Calculated properties

Cd3HgZn4S8 in Pm, #6, neutral interstitial fluorine (F(i)), 32-atom host supercell, chemical potentials taken from the elemental phases by MS0 (remark: doubtful: it includes the strain energy of another functional's geometry) => defect formation enthalpy ΔH_f -1.0 eV
Ca2InBi5 in I4/mmm, #139, neutral indium-on-bismuth antisite (In(Bi)) (next to 8 Bi and 4 Ca), 32-atom host supercell, chemical potentials taken from the elemental phases by PBEsol (remark: doubtful) => defect formation enthalpy ΔH_f 0.0 eV
GaAlN2 in P4/nmm, neutral H interstitial, 32-atom cell, from the pure elements by r²SCAN+D3(BJ)-ATM => defect formation enthalpy ΔH_f 3.5 eV
CaNi2Ga2 in I4/mmm, neutral Ga vacancy, 25-atom cell, from the pure elements by BEEF-vdW (remark: doubtful: it includes the strain energy of another functional's geometry) => defect formation enthalpy ΔH_f 1.5 eV
Y2Sc3InN6 in C2, #5, neutral scandium vacancy (V(Sc)) (site 2 of 3), 36-atom host supercell, chemical potentials taken from the elemental phases by r²SCAN+D3(BJ)-ATM => defect formation enthalpy ΔH_f 9.9 eV
Ti2NbZn in P4/mmm, #123, neutral zinc-on-titanium antisite (Zn(Ti)), 32-atom host supercell, chemical potentials taken from the elemental phases by PET-OMat-S (machine-learned potential) => defect formation enthalpy ΔH_f 0.1 eV
Ni6AlTe2 in Cm, #8, neutral tellurium vacancy (V(Te)) (8-fold site), 36-atom host supercell, chemical potentials taken from the elemental phases by LDA (remark: doubtful: it includes the strain energy of another functional's geometry) => defect formation enthalpy ΔH_f 2.7 eV
WMo3Se5Te3 in Pm, #6, neutral molybdenum vacancy (V(Mo)) (site 2 of 3), 24-atom host supercell, chemical potentials taken from the elemental phases by vdW-DF-cx (remark: doubtful: it includes the strain energy of another functional's geometry) => defect formation enthalpy ΔH_f 3.8 eV
MnPt7 in I4/mmm, #139, neutral interstitial oxygen (O(i)), manganese-rich, 32 atoms/cell by r2SCAN => defect formation enthalpy ΔH_f 1.0 eV
CdSbO3 in R3, neutral Sb vacancy (site 1 of 2), 30-atom cell, from the pure elements by r2SCAN (remark: doubtful) => defect formation enthalpy ΔH_f 2.0 eV
In7GaTe2Se6 in P3m1, neutral In vacancy (site 6 of 7), 48-atom cell, from the pure elements by GAM (remark: doubtful: it includes the strain energy of another functional's geometry) => defect formation enthalpy ΔH_f 1.7 eV
Ca2Pt3PdSi4 in C222, neutral Pd-on-Pt antisite (4-fold site), 30-atom cell, from the pure elements by r2SCAN => defect formation enthalpy ΔH_f 0.5 eV